Simulation summary

formula & system & functional & distance from the Nb atom to its nearest neighbour, C (charge 0) [Å] & displacement of the Nb atom from the lattice site (charge 0) [Å] & distance from the Nb atom to its nearest neighbour, C (charge -1) [Å] & displacement of the Nb atom from the lattice site (charge -1) [Å] \\
\hline
4H-carborundum & $\mathrm{Nb_{Si}}$, on the 2a site with 4 C neighbours at a mean 1.88 Å & DFT-r2SCAN & 2.04 & 0.15 & 2.09 & 0.27 \\